First-principles data

Calculations on substitutional rhodium in Si-I (q = +1, n_def = 1 × 10²⁰ cm⁻³, no scattering by free carriers) with HSE06 (partly with r²SCAN force constants) + T-matrix and Boltzmann transport (remark: the same calculation in r2SCAN missed its lab check on dopants that give free carriers; from a small supercell, whose images affect the defect strongly) yield a lattice thermal conductivity at 300 K (free paths limited by boundaries to 20 nm) of 13.6 W/(m K), a lattice thermal conductivity at 300 K (free paths limited by boundaries to 100 nm) of 26.1 W/(m K) and a lattice thermal conductivity at 300 K (free paths limited by boundaries to 1000 nm) of 40.5 W/(m K).